Simulation summary

At the PBEsol level, rhombohedral Y4La [R-3m, no. 166] shows a cell volume per atom of 31.5 Å3/atom. According to r²SCAN, triclinic Al6Ni [P-1, no. 2] has a cell volume per atom of 15.2 Å3/atom.